Computed values

At the r2SCAN meta-GGA level, Zr3NbSi2C2 in P3m1 shows an enthalpy of formation of -0.80 eV/atom. At the DFT (PBEsol) level, Cd₇S₂Te₅ in R3m shows an enthalpy of formation of -0.42 eV/atom.